monoclinic HfO2 (P21/c), La substitutional on Hf adjacent to a C substitutional on O (LaHf–CO), at the O site with 3 Hf neighbors (average distance 2.08 Å), spin moment 1 μB in the +2 charge state and 2 μB in the +1 charge state, with the +1 charge state in a metastable structure
functional: r²SCAN
remark: it has rearranged away from the named sites; one charge is never the lowest (negative U); a lower electronic state was found; such values missed their lab check
relaxation energy (charge +2, from the geometry of charge +1): 1.00 eV
Huang Rhys factor (charge +2, from the geometry of charge +1): 29
effective phonon energy (charge +2, along the +2/+1 configuration coordinate): 28 meV
relaxation energy (charge +1, from the geometry of charge +2): 0.98 eV
Huang Rhys factor (charge +1, from the geometry of charge +2): 28
effective phonon energy (charge +1, along the +2/+1 configuration coordinate): 28 meV

wurtzite GaN, Ga vacancy defect adjacent to a Mg substitutional on Ga (VGa–MgGa), total magnetization (μB): 1 for q = +1, 0 for q = 0
functional: DD-r2SCAN
remark: such values missed their lab check
relaxation energy (charge +1, from the geometry of charge 0): 0.61 eV
Huang Rhys factor (charge +1, from the geometry of charge 0): 15
effective phonon energy (charge +1, along the +1/0 configuration coordinate): 35 meV
relaxation energy (charge 0, from the geometry of charge +1): 0.70 eV
Huang Rhys factor (charge 0, from the geometry of charge +1): 17
effective phonon energy (charge 0, along the +1/0 configuration coordinate): 37 meV

alpha-Al2O3 (R-3c), Ta on Al's site, net spin 0 μB at charge +2 and 1 μB at charge +1
functional: r²SCAN
remark: such values missed their lab check
relaxation energy (charge +2, from the geometry of charge +1): 1.19 eV
Huang Rhys factor (charge +2, from the geometry of charge +1): 15
effective phonon energy (charge +2, along the +2/+1 configuration coordinate): 68 meV
relaxation energy (charge +1, from the geometry of charge +2): 1.20 eV
Huang Rhys factor (charge +1, from the geometry of charge +2): 16
effective phonon energy (charge +1, along the +2/+1 configuration coordinate): 67 meV

wurtzite AlN, H at an interstitial site adjacent to a Mg substitutional on Al (H_i–Mg_Al), total magnetization (μB): 1 for q = +1, 0 for q = 0
functional: HISS
remark: such values missed their lab check
relaxation energy (charge +1, from the geometry of charge 0): 0.82 eV
Huang Rhys factor (charge +1, from the geometry of charge 0): 14
effective phonon energy (charge +1, along the +1/0 configuration coordinate): 52 meV
relaxation energy (charge 0, from the geometry of charge +1): 1.05 eV
Huang Rhys factor (charge 0, from the geometry of charge +1): 15
effective phonon energy (charge 0, along the +1/0 configuration coordinate): 64 meV